| Formula | Space group | System | Theory | Result |
|---|---|---|---|---|
| In3GaAl3N7 | Cm | phosphorus at the nitrogen position (site 7 of 7), sublattice concentration 1/21 | DFT-r2SCAN | lattice constant a 14.47 Å; b-axis lattice constant 3.305 Å; unit-cell edge length c 8.144 Å; avg. dopant–NN distance (4 neighbors) 2.302 Å; ΔV_atom/V_atom 2.958 % |
| Hf4Ag3AuCu16 | P-43m | - | MACE-MPA-0 (machine-learned potential) | bulk modulus 136 GPa |